Task: estimate the r2SCAN molecular dynamics result for the recoil ejection of Mg from the surface of adsorbate-free MgO(100) (kick along the outward normal to the Mg atom, which has 5 Mg-O bonds to the surface and lies 0.04 Å below the highest atom, 1.41 nm² cell at 0 K, one trajectory after a recoil of 12.64 eV).
Answer: force on magnesium directed back towards the surface at 5.45 fs 3.04 eV/Å, force on magnesium directed back towards the surface at 11.26 fs 4.83 eV/Å, force on magnesium directed back towards the surface at 16.7 fs 5.47 eV/Å, force on magnesium directed back towards the surface at 24.54 fs 5.06 eV/Å, force on magnesium directed back towards the surface at 34.73 fs 2.51 eV/Å and force on magnesium directed back towards the surface at 45.5 fs 1.98 eV/Å